[rev-vdW-DF2] elementary step MoCl₄* + SiI₃* → MoCl₃* + SiClI₃* on Si-terminated Mo₅Si₃(110) (remark: this method puts whole depositions too far uphill; a bond is so stretched that an adsorbate may be little more than its pieces): reaction energy E_rxn, non-interacting separate adsorbates = -1.03 eV